First-principles data

Task: estimate the HSE06 + SOC result for electrons in SrCaZnN2 (I4mm).
Answer: Seebeck coefficient at 600 K (doping 1e+18 per cm³) -636 μV/K, Seebeck coefficient at 600 K (doping 1e+19 per cm³) -442 μV/K, Seebeck coefficient at 600 K (doping 1e+20 per cm³) -277 μV/K and Seebeck coefficient at 600 K (doping 1e+21 per cm³) -151 μV/K

Task: estimate the r2SCAN + SOC result for holes in InPSeS3 (P1).
Answer: Seebeck coefficient at 600 K (doping 1e+18 per cm³) 615 μV/K, Seebeck coefficient at 600 K (doping 1e+19 per cm³) 418 μV/K, Seebeck coefficient at 600 K (doping 1e+20 per cm³) 240 μV/K and Seebeck coefficient at 600 K (doping 1e+21 per cm³) 127 μV/K

Q: What does HSE06 + SOC give for holes in Cd2SnSiP4 (I-4)?
A: The Seebeck coefficient at 600 K (doping 1e+18 per cm³) is 662 μV/K, the Seebeck coefficient at 600 K (doping 1e+19 per cm³) is 464 μV/K, the Seebeck coefficient at 600 K (doping 1e+20 per cm³) is 274 μV/K and the Seebeck coefficient at 600 K (doping 1e+21 per cm³) is 116 μV/K.

Task: estimate the r2SCAN + SOC result for n-type conduction in K2CdCr2O8·2H2O (P-1).
Answer: Seebeck coefficient at 600 K (doping 1e+18 per cm³) -771 μV/K, Seebeck coefficient at 600 K (doping 1e+19 per cm³) -572 μV/K, Seebeck coefficient at 600 K (doping 1e+20 per cm³) -374 μV/K and Seebeck coefficient at 600 K (doping 1e+21 per cm³) -176 μV/K

Task: estimate the r2SCAN + SOC result for holes in Zr2TiSnO8 (P2).
Answer: Seebeck coefficient at 600 K (doping 1e+18 per cm³) 820 μV/K, Seebeck coefficient at 600 K (doping 1e+19 per cm³) 622 μV/K, Seebeck coefficient at 600 K (doping 1e+20 per cm³) 424 μV/K and Seebeck coefficient at 600 K (doping 1e+21 per cm³) 231 μV/K

Task: estimate the r2SCAN + SOC result for n-type conduction in hafnium triselenide (P21/m) (remark: The undoped crystal's own electrons and holes change the coefficient by 10 μV/K or more up to 10¹⁹ per cm³ at 600 K and up to 10²⁰ at 900 K, and the second set's often at heavier doping and lower temperature too. Those values hang on the gap, and on giving electrons and holes the same relaxation time. r2SCAN usually makes a gap too narrow. HSE06 gives these bands a gap of 0.79 eV).
Answer: Seebeck coefficient at 600 K (doping 1e+18 per cm³) -310 μV/K, Seebeck coefficient at 600 K (doping 1e+19 per cm³) -433 μV/K, Seebeck coefficient at 600 K (doping 1e+20 per cm³) -262 μV/K and Seebeck coefficient at 600 K (doping 1e+21 per cm³) -96 μV/K

Q: What does HSE06 + SOC give for n-type conduction in tellurium pentoxide (P21)?
A: The Seebeck coefficient at 600 K (doping 1e+18 per cm³) is -613 μV/K, the Seebeck coefficient at 600 K (doping 1e+19 per cm³) is -416 μV/K, the Seebeck coefficient at 600 K (doping 1e+20 per cm³) is -225 μV/K and the Seebeck coefficient at 600 K (doping 1e+21 per cm³) is -68 μV/K.

Task: estimate the r2SCAN + SOC result for n-type conduction in AuSiAs (C2) (remark: The undoped crystal's own electrons and holes change the coefficient by 10 μV/K or more up to 10¹⁸ per cm³ at 600 K and up to 10¹⁹ at 900 K, and the second set's often at heavier doping and lower temperature too. Those values hang on the gap, and on giving electrons and holes the same relaxation time. r2SCAN usually makes a gap too narrow. HSE06 gives these bands a gap of 0.78 eV).
Answer: Seebeck coefficient at 600 K (doping 1e+18 per cm³) -545 μV/K, Seebeck coefficient at 600 K (doping 1e+19 per cm³) -429 μV/K, Seebeck coefficient at 600 K (doping 1e+20 per cm³) -240 μV/K and Seebeck coefficient at 600 K (doping 1e+21 per cm³) -86 μV/K

Task: estimate the r2SCAN + SOC result for n-type conduction in SrGa4O7 (C2/c).
Answer: Seebeck coefficient at 600 K (doping 1e+18 per cm³) -456 μV/K, Seebeck coefficient at 600 K (doping 1e+19 per cm³) -262 μV/K and Seebeck coefficient at 600 K (doping 1e+20 per cm³) -99 μV/K

Task: estimate the HSE06 + SOC result for n-type conduction in Ba2SrTeO6 (R-3).
Answer: Seebeck coefficient at 600 K (doping 1e+18 per cm³) -479 μV/K, Seebeck coefficient at 600 K (doping 1e+19 per cm³) -284 μV/K and Seebeck coefficient at 600 K (doping 1e+20 per cm³) -114 μV/K

Q: What does HSE06 + SOC give for p-type conduction in YAl3C3 (P63/mmc)?
A: The Seebeck coefficient at 600 K (doping 1e+18 per cm³) is 472 μV/K, the Seebeck coefficient at 600 K (doping 1e+19 per cm³) is 303 μV/K, the Seebeck coefficient at 600 K (doping 1e+20 per cm³) is 130 μV/K and the Seebeck coefficient at 600 K (doping 1e+21 per cm³) is 58 μV/K.

Task: estimate the r2SCAN + SOC result for n-type conduction in PrCoAl4 (Pmma) (remark: The undoped crystal's own electrons and holes change the coefficient by 10 μV/K or more up to 10²¹ per cm³ at 300 K, up to 10²¹ at 600 K and up to 10²¹ at 900 K, and the second set's often at heavier doping and lower temperature too. Those values hang on the overlap, and on giving electrons and holes the same relaxation time. In the DFT code and without spin-orbit coupling, HSE06 gives these bands no gap).
Answer: Seebeck coefficient at 600 K (doping 1e+18 per cm³) -10 μV/K, Seebeck coefficient at 600 K (doping 1e+19 per cm³) -10 μV/K, Seebeck coefficient at 600 K (doping 1e+20 per cm³) -12 μV/K and Seebeck coefficient at 600 K (doping 1e+21 per cm³) -25 μV/K

Q: What does HSE06 + SOC give for p-type conduction in BaCa2MgSi2O8 (P-3) (remark: The holes are so heavy that they may hop rather than move in bands, which the calculation assumes)?
A: The Seebeck coefficient at 600 K (doping 1e+18 per cm³) is 835 μV/K, the Seebeck coefficient at 600 K (doping 1e+19 per cm³) is 637 μV/K, the Seebeck coefficient at 600 K (doping 1e+20 per cm³) is 439 μV/K and the Seebeck coefficient at 600 K (doping 1e+21 per cm³) is 241 μV/K.

Q: What does HSE06 + SOC give for electrons in BiIn2GaS6 (P21/m)?
A: The Seebeck coefficient at 600 K (doping 1e+18 per cm³) is -589 μV/K, the Seebeck coefficient at 600 K (doping 1e+19 per cm³) is -392 μV/K, the Seebeck coefficient at 600 K (doping 1e+20 per cm³) is -201 μV/K and the Seebeck coefficient at 600 K (doping 1e+21 per cm³) is -74 μV/K.

Q: What does HSE06 + SOC give for electrons in YCuO3 (Pbcm)?
A: The Seebeck coefficient at 600 K (doping 1e+18 per cm³) is -810 μV/K, the Seebeck coefficient at 600 K (doping 1e+19 per cm³) is -612 μV/K, the Seebeck coefficient at 600 K (doping 1e+20 per cm³) is -414 μV/K and the Seebeck coefficient at 600 K (doping 1e+21 per cm³) is -225 μV/K.

Q: What does r2SCAN + SOC give for n-type conduction in MgHgSe2 (P3m1) (remark: The undoped crystal's own electrons and holes change the coefficient by 10 μV/K or more up to 10¹⁸ per cm³ at 900 K, and the second set's often at heavier doping and lower temperature too. Those values hang on the gap, and on giving electrons and holes the same relaxation time. r2SCAN usually makes a gap too narrow. HSE06 gives these bands a gap of 1.03 eV)?
A: The Seebeck coefficient at 600 K (doping 1e+18 per cm³) is -286 μV/K and the Seebeck coefficient at 600 K (doping 1e+19 per cm³) is -122 μV/K.

Task: estimate the r2SCAN + SOC result for n-type conduction in Cd4SeS3 (Pmn21).
Answer: Seebeck coefficient at 600 K (doping 1e+18 per cm³) -341 μV/K, Seebeck coefficient at 600 K (doping 1e+19 per cm³) -160 μV/K and Seebeck coefficient at 600 K (doping 1e+20 per cm³) -50 μV/K

Q: What does HSE06 + SOC give for p-type conduction in RbNaTiO3 (C2/c)?
A: The Seebeck coefficient at 600 K (doping 1e+18 per cm³) is 833 μV/K, the Seebeck coefficient at 600 K (doping 1e+19 per cm³) is 635 μV/K, the Seebeck coefficient at 600 K (doping 1e+20 per cm³) is 438 μV/K and the Seebeck coefficient at 600 K (doping 1e+21 per cm³) is 245 μV/K.

Task: estimate the r2SCAN + SOC result for p-type conduction in Ba5Ti2N6 (P-1).
Answer: Seebeck coefficient at 600 K (doping 1e+18 per cm³) 758 μV/K, Seebeck coefficient at 600 K (doping 1e+19 per cm³) 559 μV/K, Seebeck coefficient at 600 K (doping 1e+20 per cm³) 361 μV/K and Seebeck coefficient at 600 K (doping 1e+21 per cm³) 160 μV/K

Task: estimate the r2SCAN + SOC result for electrons in KCaCl3 (Pm-3m).
Answer: Seebeck coefficient at 600 K (doping 1e+18 per cm³) -485 μV/K, Seebeck coefficient at 600 K (doping 1e+19 per cm³) -290 μV/K and Seebeck coefficient at 600 K (doping 1e+20 per cm³) -119 μV/K

Task: estimate the r2SCAN + SOC result for n-type conduction in RhTeCl (C2/m) (remark: The undoped crystal's own electrons and holes change the coefficient by 10 μV/K or more up to 10¹⁹ per cm³ at 900 K, and the second set's often at heavier doping and lower temperature too. Those values hang on the gap, and on giving electrons and holes the same relaxation time. r2SCAN usually makes a gap too narrow. HSE06 gives these bands a gap of 1.63 eV).
Answer: Seebeck coefficient at 600 K (doping 1e+18 per cm³) -697 μV/K, Seebeck coefficient at 600 K (doping 1e+19 per cm³) -501 μV/K, Seebeck coefficient at 600 K (doping 1e+20 per cm³) -307 μV/K and Seebeck coefficient at 600 K (doping 1e+21 per cm³) -136 μV/K

Q: What does HSE06 + SOC give for n-type conduction in NaSr3TaO6 (R-3c)?
A: The Seebeck coefficient at 600 K (doping 1e+18 per cm³) is -712 μV/K, the Seebeck coefficient at 600 K (doping 1e+19 per cm³) is -514 μV/K, the Seebeck coefficient at 600 K (doping 1e+20 per cm³) is -317 μV/K and the Seebeck coefficient at 600 K (doping 1e+21 per cm³) is -128 μV/K.

Q: What does r2SCAN + SOC give for electrons in SrSnS2 (P21/c)?
A: The Seebeck coefficient at 600 K (doping 1e+18 per cm³) is -568 μV/K, the Seebeck coefficient at 600 K (doping 1e+19 per cm³) is -372 μV/K, the Seebeck coefficient at 600 K (doping 1e+20 per cm³) is -190 μV/K and the Seebeck coefficient at 600 K (doping 1e+21 per cm³) is -63 μV/K.

Q: What does HSE06 + SOC give for n-type conduction in fergusonite lutetium orthoniobate?
A: The Seebeck coefficient at 600 K (doping 1e+18 per cm³) is -788 μV/K, the Seebeck coefficient at 600 K (doping 1e+19 per cm³) is -590 μV/K, the Seebeck coefficient at 600 K (doping 1e+20 per cm³) is -393 μV/K and the Seebeck coefficient at 600 K (doping 1e+21 per cm³) is -204 μV/K.

Q: What does r2SCAN + SOC give for p-type conduction in RbSmSe2 (R-3m)?
A: The Seebeck coefficient at 600 K (doping 1e+18 per cm³) is 564 μV/K, the Seebeck coefficient at 600 K (doping 1e+19 per cm³) is 368 μV/K, the Seebeck coefficient at 600 K (doping 1e+20 per cm³) is 190 μV/K and the Seebeck coefficient at 600 K (doping 1e+21 per cm³) is 76 μV/K.

Q: What does r2SCAN + SOC give for n-type conduction in DyAgTe2 (P-421m) (remark: The undoped crystal's own electrons and holes change the coefficient by 10 μV/K or more up to 10¹⁸ per cm³ at 900 K, and the second set's often at heavier doping and lower temperature too. Those values hang on the gap, and on giving electrons and holes the same relaxation time. r2SCAN usually makes a gap too narrow. In the DFT code and without spin-orbit coupling, HSE06 gives these bands a gap of 1.42 eV)?
A: The Seebeck coefficient at 600 K (doping 1e+18 per cm³) is -593 μV/K, the Seebeck coefficient at 600 K (doping 1e+19 per cm³) is -397 μV/K, the Seebeck coefficient at 600 K (doping 1e+20 per cm³) is -220 μV/K and the Seebeck coefficient at 600 K (doping 1e+21 per cm³) is -94 μV/K.

Task: estimate the r2SCAN + SOC result for n-type conduction in HgAs2O6 (P-31m).
Answer: Seebeck coefficient at 600 K (doping 1e+18 per cm³) -394 μV/K, Seebeck coefficient at 600 K (doping 1e+19 per cm³) -205 μV/K and Seebeck coefficient at 600 K (doping 1e+20 per cm³) -66 μV/K

Task: estimate the r2SCAN + SOC result for n-type conduction in MgCd2O3 (Cmc21).
Answer: Seebeck coefficient at 600 K (doping 1e+18 per cm³) -400 μV/K, Seebeck coefficient at 600 K (doping 1e+19 per cm³) -211 μV/K and Seebeck coefficient at 600 K (doping 1e+20 per cm³) -72 μV/K

Q: What does r2SCAN + SOC give for holes in Ta2Ru3Sn2 (R3m) (remark: The undoped crystal's own electrons and holes change the coefficient by 10 μV/K or more up to 10¹⁹ per cm³ at 600 K and up to 10¹⁹ at 900 K, and the second set's often at heavier doping and lower temperature too. Those values hang on the gap, and on giving electrons and holes the same relaxation time. HSE06 gives these bands a gap of 0.84 eV)?
A: The Seebeck coefficient at 600 K (doping 1e+18 per cm³) is 172 μV/K, the Seebeck coefficient at 600 K (doping 1e+19 per cm³) is 433 μV/K, the Seebeck coefficient at 600 K (doping 1e+20 per cm³) is 258 μV/K and the Seebeck coefficient at 600 K (doping 1e+21 per cm³) is 94 μV/K.

Task: estimate the HSE06 + SOC result for p-type conduction in Ge5TeSe4 (C2/m).
Answer: Seebeck coefficient at 600 K (doping 1e+18 per cm³) 300 μV/K, Seebeck coefficient at 600 K (doping 1e+19 per cm³) 187 μV/K and Seebeck coefficient at 600 K (doping 1e+20 per cm³) 102 μV/K

Task: estimate the r2SCAN + SOC result for p-type conduction in Ba2ZnGe2OS6 (P-421m).
Answer: Seebeck coefficient at 600 K (doping 1e+18 per cm³) 772 μV/K, Seebeck coefficient at 600 K (doping 1e+19 per cm³) 573 μV/K, Seebeck coefficient at 600 K (doping 1e+20 per cm³) 375 μV/K and Seebeck coefficient at 600 K (doping 1e+21 per cm³) 175 μV/K

Q: What does r2SCAN + SOC give for p-type conduction in K2PdH4 (I4/mmm) (remark: The holes are so heavy that they may hop rather than move in bands, which the calculation assumes)?
A: The Seebeck coefficient at 600 K (doping 1e+18 per cm³) is 840 μV/K, the Seebeck coefficient at 600 K (doping 1e+19 per cm³) is 642 μV/K, the Seebeck coefficient at 600 K (doping 1e+20 per cm³) is 443 μV/K and the Seebeck coefficient at 600 K (doping 1e+21 per cm³) is 243 μV/K.